DD-PBE0 on HSE06 geometries predicts that the Mg-Sn pair (Mg_C–Sn_C) in diamond (carbon) (charge +2, spin 1, about C3v symmetry, nucleus: Mg with 9 C at 1.82 to 2.05 Å and 1 Sn at 2.25 Å, part of the defect, 3.73 Å from the atom with the most spin) (remark: probably depends on the cell's size) has a ²⁵Mg nuclear quadrupole coupling constant of 5.18 MHz and an atomic spin population (Voronoi partitioning) of 0.029 electrons.
PBEsol on HSE06 geometries gives the Mg-H pair (Mg_Ga–H_i) in 3C-gallium phosphide (charge -1, spin 1/2, about Cs symmetry, nucleus: Mg with 1 H at 2.13 Å and 4 P at 2.44 to 2.49 Å, part of the defect, 3.92 Å from the atom with the most spin) (remark: this charge is never the stable one) a ²⁵Mg nuclear quadrupole coupling constant of 5.86 MHz and an atomic spin population (Voronoi partitioning) of 0.029 electrons.
DD-PBE0 on HSE06 geometries predicts that the Mg-Si pair (Mg_Hf–Si_Hf) in baddeleyite-type hafnium oxide (charge -1, spin 1/2, about C1 symmetry, nucleus: Mg with 6 O at 2.06 to 2.30 Å, part of the defect, 3.1 Å from the atom with the most spin) (remark: this charge is never the stable one) has a ²⁵Mg nuclear quadrupole coupling constant of 8.81 MHz and an atomic spin population (Voronoi partitioning) of 0.001 electrons.
r2SCAN on HSE06 geometries gives Os on the Mg site in magnesium oxide (MgO) in Fm-3m, cubic (charge +1, spin 1/2, about D4h symmetry, nucleus: Mg with 6 O at 2.07 to 2.13 Å, 3.02 Å from the atom with the most spin, mean of 4 alike) a ²⁵Mg nuclear quadrupole coupling constant of -1.78 MHz and an atomic spin population (Voronoi partitioning) of 0.003 electrons.